Calculated properties

double perovskite TaLa2NaO6 was studied in r²SCAN, where its average ε∞ equals 4.197 and its zero-frequency electronic refractive index (directional average) equals 2.049.
Within r2SCAN+D3(BJ)-ATM, MoBa3O6 (C2/m) is found to have an average ε∞ of 4.468 and a zero-frequency electronic refractive index (directional average) of 2.114.
Within GGA-PBEsol, Hg2PdRb2Cl8 (C2/m) is found to have an average ε∞ of 3.486 and a zero-frequency electronic refractive index (directional average) of 1.867.
AgScSe2 (R3m) (+1.5% uniaxial strain along [0001]) was studied in GGA-PBEsol (remark: doubtful), where its average ε∞ equals 10.56 and its zero-frequency electronic refractive index (directional average) equals 3.249.
Within GGA-PBEsol, GaAg2BTe3Se (P1) (remark: doubtful) is found to have an average ε∞ of 11.85 and a zero-frequency electronic refractive index (directional average) of 3.443.
Ba2Se2S (P-1) was studied in GGA-PBEsol, where its average ε∞ equals 7.321 and its zero-frequency electronic refractive index (directional average) equals 2.706.
ZnBe2MgS4 (P-42m) was studied in r2SCAN+D3(BJ)-ATM, where its average ε∞ equals 4.781, its zero-frequency electronic refractive index (directional average) equals 2.187 and its linear birefringence (e-ray index minus o-ray index) equals 0.025.
AgK4RbSb2 (R-3m) was studied in GGA-PBEsol (remark: doubtful), where its average ε∞ equals 6.887 and its zero-frequency electronic refractive index (directional average) equals 2.624.